Computed values

crystal  space group  case  functional  remark  result  experimental value
AgCa2Cl6Li  R3, No. 146  +2% equibiaxial strain in (0001)  DFT (r2SCAN)  -  E_strain 2.488 meV atom⁻¹; half-trace of the in-plane stress tensor (compression negative) 0.870 GPa  -
CoCuSe4Sn  Imma, No. 74  +1% equibiaxial strain in (001)  PET-OMAD-S (machine-learned potential)  -  V/N 20.5 Å^3/atom  -
IrPtW2  Pmmm, No. 47  -  LAK  doubtful: it includes the strain energy of another functional's geometry  formation energy per atom -0.21 eV/atom  -
S3Se3TiZr2  R3, No. 146  +0.5% [11-20] uniaxial strain  rev-vdW-DF2  -  E_strain 0.189 meV atom⁻¹; uniaxial stress (tension positive) 0.564 GPa  -
TlMgSbBr6  P312  at 2 GPa  DFT (PBEsol)  -  average electron effective mass 0.92 mₑ  -
As4Ca3Hg2  C2/m, No. 12  fixed Ca3Zn2As4 cell  DFT (PBEsol)  -  compression modulus 68 GPa  -
33R-silicon carbide  -  at a pressure of 4 GPa  EV93  -  calculated E_g 2.16 eV  SiC (33R, R3m) at ambient pressure: band gap = 3.0 eV
Ba2SnO2S2  P21/m  -  MACE-MPA-0 (machine-learned potential)  -  compression modulus 35 GPa  -